DFT results

* ScGeTe$_3$ (R$\bar{3}$): r²SCAN mass density 5.10 g/cm^3, energy relative to the most stable decomposition products -33 meV/atom, cohesive energy 3.73 eV per atom
* CuAlO2 (Pna21): r²SCAN+U mass density 4.60 g/cm^3, energy relative to the most stable decomposition products 151 meV/atom [measured: CuAlO2 (rhombohedral, R-3m): density = 5.104 g/cm³ (X-ray)]
* Mg$_5$Zn$_2$Se$_7$ (P3m1): r²SCAN+rVV10 mass density 4.49 g/cm^3, energy relative to the most stable decomposition products 65 meV/atom, cohesive energy 3.46 eV per atom
* ThZnSbN (P4/nmm): r²SCAN mass density 8.48 g/cm^3, energy relative to the most stable decomposition products -68 meV/atom, cohesive energy 4.85 eV per atom
* Cs$_8$Mg$_3$Zn$_9$Te$_{16}$ (P2): r²SCAN mass density 4.84 g/cm^3, energy relative to the most stable decomposition products -1 meV/atom, cohesive energy 2.63 eV per atom
* Mg$_3$TiNi$_2$ (Fd$\bar{3}$m): r²SCAN mass density 4.09 g/cm^3, energy relative to the most stable decomposition products -27 meV/atom, cohesive energy 3.44 eV per atom, Fermi-level density of states 0.43 per eV per atom
* tetragonal Li2CuTaTe4 (P-42m, no. 111): r²SCAN mass density 4.91 g/cm^3, energy relative to the most stable decomposition products 27 meV/atom, cohesive energy 3.65 eV per atom
* CaPt$_5$ (P6/mmm): r²SCAN mass density 15.50 g/cm^3, energy relative to the most stable decomposition products -27 meV/atom, cohesive energy 5.67 eV per atom, Fermi-level density of states 0.52 per eV per atom
* Mg$_8$Ti$_4$C$_2$O$_9$N (P$\bar{3}$m1): r²SCAN mass density 4.14 g/cm^3, energy relative to the most stable decomposition products 11 meV/atom, cohesive energy 5.81 eV per atom, Fermi-level density of states 0.15 per eV per atom
* C14 ScMn$_2$ (P6$_3$/mmc), no spin: r²SCAN mass density 6.29 g/cm^3, cohesive energy 3.29 eV per atom, Fermi-level density of states 1.056 per eV per atom
* W$_2$B (P4$_2$/mnm): r²SCAN mass density 15.72 g/cm^3, energy relative to the most stable decomposition products 417 meV/atom, cohesive energy 7.22 eV per atom, Fermi-level density of states 0.56 per eV per atom [measured: W2B (tetragonal, I4/mcm): density = 17.09 g/cm³ (theoretical density)]
* Li$_2$CaO (P3m1), no spin: r²SCAN mass density 1.53 g/cm^3, cohesive energy 3.54 eV per atom, Fermi-level density of states 0.25 per eV per atom